Calculated properties

Si2H6 on Si-terminated TaSi2(10-12) with 7.9 preadsorbed CH3 per nm² (surface cell area 1.53 nm²) was studied in optB88-vdW//rev-vdW-DF2 (remark: the same calculation in rev-vdW-DF2 missed its lab check on clean surfaces; the surface itself rearranges; an adsorbed state may be short-lived; it may split as it lands; an adsorbate has partly split; the layer has a lower arrangement that the search missed; it binds differently on the clean surface), where its change in adsorption energy from the clean surface (positive if weaker) equals 0.77 eV. Within r2SCAN+rVV10//rev-vdW-DF2, OH* on Ir(211) with C5H5 preadsorbed at 1.6 nm⁻² (surface cell area 1.82 nm²) (remark: the same calculation in rev-vdW-DF2 missed its lab check on clean surfaces; the clean surface's cell may differ in width) is found to have a change in adsorption energy from the clean surface (positive if weaker) of 0.11 eV. Within rev-vdW-DF2, CH2OH* on Mo(321) with C5H5 preadsorbed at 2.4 nm⁻² (surface cell area 1.67 nm²) (remark: this method missed its lab check on clean surfaces; the layer has a lower arrangement that the search missed; the clean surface's cell may differ in width) is found to have a change in adsorption energy from the clean surface (positive if weaker) of 0.60 eV. SiH3SiH2 adsorbed on Si-terminated IrSi(011) (axes b < a < c) precovered with 7.6 Si per nm² (1.57 nm² cell) was studied in RPBE//rev-vdW-DF2 (remark: the same calculation in rev-vdW-DF2 missed its lab check on clean surfaces; an adsorbate has partly split), where its change in adsorption energy from the clean surface (positive if weaker) equals 0.97 eV.